Cd3WN4 (I-42m) by DFT-LDA -> computed direct band gap 1.716 eV
TiF (R-3m), +2% biaxial strain in the (0001) plane by LDA (VWN) (remark: doubtful: the average over energy may be far from the value at the Fermi level itself, and can even change the other way) -> N(E) within ~0.2 eV of E<sub>F</sub> 0.411 states/eV per atom, average Fermi velocity 1.196 10⁵ m/s
Sr<sub>2</sub>Li<sub>2</sub>AsPO<sub>8</sub> (#38) by r2SCAN meta-GGA (remark: without LO-TO splitting) -> highest optical phonon frequency at Γ 1061 cm^-1
Hg<sub>2</sub>MgSe<sub>2</sub>Te (#71) by r2SCAN meta-GGA -> mass density 8.029 g/cm^3, average nearest-neighbor distance 2.833 Å, lattice parameter a 4.019 Å, b lattice parameter 5.981 Å, unit-cell edge length c 12.23 Å, mean distance between the mercury site and the 6 closest atoms 2.938 Å
ReRhCoSi (#216) by HISS -> magnetic moment per atom 1.25 μB per atom
dipalladium silicide (#129) by DFT (PBEsol) -> lowest Γ-point phonon frequency excluding acoustic modes (imaginary reported as negative) 72.62 cm^-1, c-axis resistivity due to electron-phonon scattering at room temperature 21.79 μΩ·cm, total EPC strength λ 0.204, electron mean free path λ (300 K) 16.81 nm; vs experiment: Pd2Si (P-62m): resistivity 13.73 μΩ cm (single crystal, along c, 293 K)
Cu<sub>3</sub>In<sub>2</sub>GaO<sub>6</sub> (#12) by DFT (PBEsol) (remark: doubtful) -> hole effective mass (harmonic mean over directions) 4.361 mₑ
Hf<sub>2</sub>VAu (#123) by r2SCAN meta-GGA -> 300 K lattice-scattering resistivity in the basal plane 35.07 μΩ·cm, c-axis resistivity due to electron-phonon scattering at room temperature 58.53 μΩ·cm, total EPC strength λ 0.738, electron mean free path λ (300 K) 2.460 nm
LaBiAl<sub>2</sub>O<sub>6</sub> (#146) by DFT (PBEsol) -> second-order elastic constant C<sub>13</sub> 76.31 GPa, second-order elastic constant C<sub>33</sub> 322.5 GPa, second-order elastic constant C<sub>44</sub> 98.62 GPa, Poisson's ratio from the Hill-averaged bulk and shear moduli 0.245, longitudinal acoustic velocity (polycrystalline average) 6.409 km/s, transverse sound velocity v<sub>t</sub> of the polycrystalline aggregate 3.726 km/s
Nb5Mn (Cmmm) by RPA@r2SCAN -> E<sub>form</sub> -0.01 eV atom⁻¹
Mg3V2O8 (R-3m) by r2SCAN+rVV10 -> computed energy band gap 3.71 eV; vs experiment: Mg3V2O8 (Cmce): optical gap 3.85 eV (fundamental absorption boundary, optical absorption)
ordered In<sub>0.375</sub>Ga<sub>0.625</sub>P (#160) by AM05 (remark: doubtful: it includes the strain energy of another functional's geometry) -> E<sub>form</sub> -0.30 eV atom⁻¹